Calculated properties

Calculations on HfO2:La (Pca2₁, 6.25% cation-site substitution, 1.56% of O sites vacant for charge balance) ((001) thin film under 0% epitaxial strain, equal biaxial, one Hf30La2O63 SQS supercell, single-domain, Cartesian 1 along the longest lattice vector of the polar cell, 3 along +P with fluorite as the zero of polarization) with DFT-r2SCAN (remark: not checked against measurements) yield a piezoelectric charge constant d33,f of a clamped film, perpendicular to the film plane of -3.63 pm/V.

With r2SCAN+rVV10, we obtain for wurtzite ZnO with Cd on 8.33% of the cation sites ((0001) film at +1% biaxial strain, one quasi-random Zn44Cd4O48 cell, single domain) (remark: this method missed its lab check) a piezoelectric charge constant d33,f of a clamped film, perpendicular to the film plane of 8.04 pm/V.

With DFT-r2SCAN, we obtain for Ca-Ti co-doped wurtzite GaN with 8.33% Ca and 8.33% Ti on the cation sites ((0001) film, equibiaxial strain 0%, one SQS realization (Ga40Ca4Ti4N48), single polarization domain) (remark: the same calculation in r2SCAN+rVV10 missed its lab check) a piezoelectric charge constant d33,f of a clamped film, perpendicular to the film plane of 3.60 pm/V.

Calculations on Sn-doped polar orthorhombic Hf0.5Zr0.5O2 (Pca2₁) with Sn on 6.25% of cation sites ((111) thin film under +2% epitaxial strain, equal biaxial, one Hf15Zr15Sn2O64 SQS supercell, single-domain, Cartesian 1 along the longest lattice vector of the polar cell, 3 along +P with fluorite as the zero of polarization) with DFT (LDA) (remark: not checked against measurements) yield a piezoelectric charge constant d33,f of a clamped film, perpendicular to the film plane of -1.16 pm/V.